First-principles data

At the r2SCAN meta-GGA level, Sr2CN2F2 (space group P-3m1, #164) (remark: doubtful) shows a hole mass (harmonic mean over directions) of 6.372 m_e.